a shorted capacitor of polar (Pca21) Hf0.5Zr0.5O2 (001) between Mo(110) electrodes, 8 cation planes thick, ordered alloy, bcc Mo strained to fit the film, abrupt single-domain model, polarization counted from cubic fluorite, with Nb in place of all the outermost cations and 1/2 O added for each outermost cation at its top interface, polarized toward the top interface, planes counted from the interface that the polarization points away from by r2SCAN+rVV10 (remark: not checked against measurements) => out-of-plane polar off-centering of cations relative to anions in cation plane 2 0.28 Å, out-of-plane polar off-centering of cations relative to anions in cation plane 3 0.29 Å, out-of-plane polar off-centering of cations relative to anions in cation plane 4 0.29 Å, out-of-plane polar off-centering of cations relative to anions in cation plane 5 0.30 Å, out-of-plane polar off-centering of cations relative to anions in cation plane 6 0.30 Å, out-of-plane polar off-centering of cations relative to anions in cation plane 7 0.31 Å
reaction ZnF(NH2)(g) + e⁻ → Zn(NH2)⁺(g) + F(g) + 2e⁻ by ωB97M-V//ωB97X-D3(BJ) (remark: not checked against measurements) => thermochemical reaction threshold ΔE(0 K) 13.37 eV
AlMeCl2 adsorbed on amorphous HfO2 with 6.7 OH per nm², coverage 0.84 per nm², intact by r2SCAN+rVV10 (remark: not checked against measurements; partly dissociated, with a bond stretched by over 18%; one small patch, and a learned potential made the glass; counts from the monomer, though the vapour can be largely dimers) => electronic adsorption energy ΔE_ads, exothermic negative -2.74 eV
amorphous InGaZnO4, O atom (neighbours Zn at 1.93 Å (which has 4 O), In at 2.13 Å (5 O), In at 2.13 Å (5 O), Zn at 2.40 Å (6 O); 2.49 Å from the defect) at an O vacancy holding two H (charge +1; as two H on metals; the missing O was bonded to 1 Ga and 3 Zn; nearest metals Zn at 1.8 Å, Zn at 1.9 Å, Zn at 2.6 Å, Ga at 3.1 Å and In at 3.4 Å) by r2SCAN meta-GGA (remark: a learned potential made the glass; the structure isn't a minimum in HSE06; this form is never the stable one in HSE06) => ¹⁷O Fermi contact term -21.3 MHz, smallest-magnitude principal component of the oxygen-17 hyperfine interaction -3.2 MHz, intermediate-magnitude principal value of the ¹⁷O hyperfine tensor -3.4 MHz, ¹⁷O HFC tensor principal value of greatest magnitude -57.3 MHz
displacement of one H2O from aqueous [Ce(H2O)8]³⁺ by SO4²⁻ to form [Ce(SO4)(H2O)7]⁺, ligand, in any protonation state: sulfate by ωB97M-V/SMD//B3LYP-D4 with no outer waters (remark: this method missed its lab check; the method's mean absolute error on like measurements is 8.1 log units) => common logarithm of the equilibrium binding constant at 25 °C 10.6, ΔrG⦵(25 °C) -60.7 kJ/mol
pristine W(110), C atom (in C8H22MoN4; bonded to 3 H and N; one of 5 alike) of reacted Mo(NMe2)4 (split into C8H22MoN4 (on W) and 2 × H (on W)), adsorbed at a surface density of 0.88 × 10¹⁴ per cm² by PBEsol ΔSCF on r2SCAN+rVV10 geometries (remark: not checked against measurements; other products may be lower) => core-level C 1s binding-energy shift (relative to C bonded to 3 H and N in gaseous Mo(NMe2)4, after adding the adsorbate-free surface's work function) -0.49 eV
CF3COOH on the bare Cu2O(111) surface, 0.81 intact molecules per nm² by r2SCAN+rVV10 (remark: not checked against measurements; at best metastable, as a reacted form is lower in r2SCAN+rVV10) => electronic adsorption energy ΔE_ads, exothermic negative -0.91 eV
the reaction Ti(C2H5)(CH3)Cl2* → Ti(C2H4)(CH3)Cl2* + H* on Al-terminated γ-TiAl(110) by optB88-vdW//rev-vdW-DF2 (remark: the same calculation in rev-vdW-DF2 missed its lab check; further bonds break past the saddle) => transition-state energy relative to the adsorbed reactant 0.99 eV
the reaction Co(Me-amd)2(g) + Si2H6(g) → CoSi2(s) + 2 CH3NC(CH3)NCH2(g) + 4 H2(g), Me-amd: N,N'-dimethylacetamidinate by rev-vdW-DF2 (remark: this method missed its lab check, putting depositions too far uphill) => ZPE-uncorrected reaction energy (electronic energies only) -0.27 eV, Gibbs free energy of reaction at 200 °C and 1 bar partial pressure of each gas -2.80 eV, Gibbs free energy of reaction at 300 °C and 1 bar partial pressure of each gas -3.24 eV, Gibbs free energy of reaction at 400 °C and 1 bar partial pressure of each gas -3.68 eV
[In(NH2OH)(H2O)5]3+ = [In(NH2OH)(OH)(H2O)4]2+ + H+ (aqueous), ligand, in any protonation state: hydroxylamine by ωB97M-V/SMD//B3LYP-D4 with no outer waters and a literature proton hydration energy (remark: this method missed its lab check; the method's mean absolute error on like measurements is 4.1 log units) => dissociation constant (pKa, 25 °C) -2.7, ΔrG⦵(25 °C) -15.3 kJ/mol
trigonal Ta2N (space group P-31m), Li_{i} diffusion by r2SCAN meta-GGA => Bader charge on Li at the saddle point 0.73 e, m_Li at the TS 0.0 μB, transition-state relaxation volume 9.2 Å3, shortest Li–Ta separation in the transition-state geometry 2.04 Å, shortest Li–N separation in the transition-state geometry 2.65 Å
gaseous Sn(tBu)(NMe2)3⁺, doublet, cation of: (tert-butyl)tris(dimethylamido)tin by ωB97X-D3(BJ) => zero-point energy EZP 10.015 eV
a free-standing (001) film of 6 cation layers cut from brookite (Pbca) TiO2, indexed on a 9.2 × 5.4 × 5.1 Å cell, bare by r2SCAN+rVV10 (remark: the same calculation in HSE06 missed its lab check; the k-mesh can miss a band edge) => ionization energy (IE) from the bulk VBM to the mean vacuum level of the two faces 7.47 eV
gaseous SiH⁻, triplet, anion of: silylidyne radical by ωB97X-D3(BJ) => zero-point energy EZP 0.116 eV, harmonic vibrational wavenumber 1879 cm^-1
selenium–cadmium neutral-atom pair in isolation, pair energy minus the sum of the isolated-atom energies, lowest state found by scalar-relativistic PBE0 (remark: not checked against measurements) => interaction potential at an internuclear distance of 1.3 Å 45.61 eV, interaction potential at an internuclear distance of 1.4 Å 29.19 eV, interaction potential at an internuclear distance of 1.5 Å 18.50 eV, interaction potential at an internuclear distance of 1.6 Å 11.44 eV, interaction potential at an internuclear distance of 1.8 Å 3.666 eV, interaction potential at an internuclear distance of 2 Å 0.404 eV
V_O defect in the interface region of a-Al2O3 on a-InGaZnO4, 5.1 Å into the amorphous Al2O3 from interface 2, total charge +2, reaction: H in the O vacancy + H on a nearby anion → the vacancy + H2 by HISS (remark: one path at one site in one model; not checked against measurements) => activation energy of the forward reaction 1.15 eV